Simulation summary

Task: estimate the PET-OMat-S (machine-learned potential) result for a palladium substitutional on gold in B2 AuMg (1 out of 16).
Answer: substitutional energy -0.25 eV

Task: estimate the rev-vdW-DF2 result for a carbon substitutional on phosphorus (site 1 of 2) in BP (boron phosphide) (space group P3m1) (1 out of 18).
Answer: substitutional energy 1.43 eV

Q: What does PET-OMat-S (machine-learned potential) give for Cd substituting for Al in Sc2InAlO6 (space group R3) (1 in 4)?
A: The substitutional energy is 6.06 eV.

Q: What does r²SCAN+D3(BJ) give for a phosphorus substitutional on selenium (site 1 of 4) in BiSbSe₂Te (space group Cm) (1 out of 12)?
A: The substitutional energy is 1.51 eV.

Task: estimate the DFT-PBEsol result for a ruthenium substitutional on cobalt in CoMnBe₂ (space group Fm-3m) (1 out of 8).
Answer: substitutional energy 0.35 eV

Q: What does PET-OMat-S (machine-learned potential) give for a tin substitutional on antimony in Na₃SbO₄ (sodium orthoantimonate) (space group P-43n) (1 out of 4)?
A: The substitutional energy is 1.94 eV.

Task: estimate the SevenNet-l3i5 (machine-learned potential) result for a carbon substitutional on nitrogen in TiN (titanium nitride) (1 out of 16).
Answer: substitutional energy 1.70 eV

Q: What does SevenNet-0 (machine-learned potential) give for an indium substitutional on aluminum (site 3 of 3) in Al₆TaTi (space group Cmmm) (1 out of 24)?
A: The substitutional energy is 0.88 eV.

Q: What does DFT-PBEsol give for a selenium substitutional on phosphorus (site 9 of 10) in InAlGa₁₀P₁₀As₂ (space group P1) (1 out of 10) (remark: doubtful)?
A: The substitutional energy is 0.47 eV.

Q: What does DFT-r2SCAN give for an arsenic substitutional on germanium (next to 1 Si and 3 Sn) in ordered Si₀.₅Ge₀.₂₅Sn₀.₂₅ (space group P3m1) (1 out of 8) (remark: doubtful: it includes the strain energy of another functional's geometry)?
A: The substitutional energy is 0.14 eV.

Q: What does PET-MAD-S 1.6 (machine-learned potential) give for Sr substituting for K in KAu5 (space group P6/mmm) (1 in 6)?
A: The substitutional energy is -1.54 eV.

Task: estimate the PET-OMat-S (machine-learned potential) result for a selenium substitutional on sulfur in shandite-type Sn₂Ni₃S₂ (space group R-3m) (1 out of 8).
Answer: substitutional energy 0.33 eV

Q: What does DFT-PBEsol give for Sc substituting for Ti (site 1 of 2) in Ba2SrTi3O9 (space group Pm) (1 in 6) (remark: doubtful: it includes the strain energy of another functional's geometry)?
A: The substitutional energy is 1.26 eV.

Task: estimate the PET-MAD-S 1.6 (machine-learned potential) result for an aluminum substitutional on indium in Heusler InCu₂Sc (space group Fm-3m) (1 out of 8).
Answer: substitutional energy -0.37 eV

Task: estimate the PET-OMat-S (machine-learned potential) result for a phosphorus substitutional on sulfur in Na₂BaS₂ (space group P-3m1) (1 out of 12).
Answer: substitutional energy 3.04 eV

Task: estimate the DFT-r2SCAN result for Ga substituting for Zn (next to 1 S and 3 Te) in Mg2Zn4S3Te3 (space group Cm) (1 in 12).
Answer: substitutional energy 1.54 eV

Task: estimate the DFT-PBEsol result for Ti substituting for Nb in CuNbO3 (space group R-3c) (1 in 8).
Answer: substitutional energy -0.32 eV

Task: estimate the SevenNet-l3i5 (machine-learned potential) result for an antimony substitutional on arsenic (next to 1 Al and 3 In) in Al₄In₃P₅As₂ (space group P1) (1 out of 4).
Answer: substitutional energy 0.65 eV

Task: estimate the optB88-vdW result for a phosphorus substitutional on sulfur in AuTa₅S (space group F-43m) (1 out of 4) (remark: doubtful: it includes the strain energy of another functional's geometry).
Answer: substitutional energy 0.35 eV

Q: What does MACE-MPA-0 (machine-learned potential) give for a carbon substitutional on nitrogen in Cu₂NF (space group P-4m2) (1 out of 8)?
A: The substitutional energy is 0.97 eV.

Q: What does PBEsol+D3 give for a tin substitutional on gallium in GaInSeTe (space group P-6m2) ((0001) biaxial strain ε∥ = -0.5% (ordered-cell indexing), 1 of 8 sublattice sites) (remark: doubtful: it includes the strain energy of another functional's geometry)?
A: The substitutional energy is 1.01 eV.

Task: estimate the DFT-PBEsol result for an antimony substitutional on cadmium (site 2 of 4) in ordered CdSe₀.₇₅Te₀.₂₅ (space group P3m1) (1 out of 16) (remark: doubtful).
Answer: substitutional energy 2.13 eV

Task: estimate the SevenNet-l3i5 (machine-learned potential) result for a copper substitutional on iron in CoPt₂Fe (space group P4/mmm) (1 out of 8).
Answer: substitutional energy 0.14 eV

Q: What does PET-OMAD-S (machine-learned potential) give for a tin substitutional on silicon in Ni₃CoSi₈ (space group Pm-3m) (1 out of 16)?
A: The substitutional energy is 1.43 eV.